SrGa2 (P6/mmm), Ca substituting for Sr, 1 in 8 by DFT (PBE) → energy of substitution 0.1 eV
ordered MgS$_{0.25}$Te$_{0.75}$ (P3m1, No. 156), $\mathrm{Vac_{Mg}}^{0}$ center (site 3 of 4), 32-atom simulation cell by AM05 → theoretical largest E$_g$ near the Fermi energy 1.786 eV, theoretical HOMO-LUMO gap 0.000 eV
(11-20) CdMnTe$_2$ surface (P-3m1, No. 164), film 6.1 angstroms in thickness by DFT (PBEsol) → net spin moment 1.1 μB/atom
PbF4 (I4/mmm), sheet, 3 layers by DFT-LDA → CBM depth below vacuum 9.1 eV
TiMo$_3$N$_4$ (P-6m2, No. 187) by DFT (PBEsol) → mean atomic volume 10 Å^3/atom
(100) WTiO$_4$ surface (I-4m2, No. 119), film 7.9 angstroms in thickness by CHGNet 0.3.0 (machine-learned potential) → surface energy 0.5 J m-2
CoAl$_3$ (P4/mmm, No. 123) by r2SCAN meta-GGA → DOS within ~0.4 eV of E$_F$ 0.422 states/eV per atom
PbCdSeTe (R3m), (11-20) surface, 6.5 Å film by DFT-LDA (remark: doubtful: it includes the strain energy of another functional's geometry) → surface energy 0.5 J m-2
δ-WN (P-6m2), (11-20) surface, 10.0 Å film by DFT (PBE) → DOS within ~0.2 eV of E$_F$ 0.471 states/eV per atom
(100) LaCu$_2$Si$_2$ surface (I4/mmm, No. 139), film 6.2 angstroms in thickness by DFT (PBE) → work function 3.9 eV
ZnTe (F-43m), (110) surface, 13.1 Å film by HSE06@PBE → CBM depth below vacuum 3.4 eV [expt.: ZnTe (zincblende, F-43m): electron affinity 3.53 eV (300 K)]
LiCa$_3$ (Pm-3m, No. 221) by DFT (PBE) → DOS within ~0.4 eV of E$_F$ 0.986 states/eV per atom, free-carrier plasma energy averaged over all directions 3.607 eV, direction-averaged ρλ 15.50 10⁻¹⁶ Ω m²
CdHgSTe (P3m1), (11-20) surface, 8.7 Å film by DFT-LDA → surface energy 0.2 J m-2
(010) α-Bi$_2$Pd surface, film 6.4 angstroms in thickness by r2SCAN meta-GGA → DOS within ~0.2 eV of E$_F$ 0.523 states/eV per atom
BN, Si substituting for N in a sheet, 1 in 16 by DFT (PBE) → theoretical largest E$_g$ near the Fermi energy 2.487 eV, theoretical HOMO-LUMO gap 0.809 eV
Ti2HfCN2 (Imm2), (010) surface, 6.5 Å film by DFT (PBEsol) → surface energy 1.7 J m-2